DFT results

a free-standing (100) film of 6 cation layers cut from polar orthorhombic (Pca21) HfO2, polar axis c, with 1 H2O taken up on each face per 25 Å² cell by r2SCAN+rVV10 (remark: not checked against measurements) -> cation layer 1–2 spacing change vs. bulk (layer 1 at surface, avg. of both sides) 0.1 %, cation layer 2–3 spacing change vs. bulk (layer 1 at surface, avg. of both sides) 0.4 %, cation layer 3–4 spacing change vs. bulk (layer 1 at surface, avg. of both sides) 0.3 %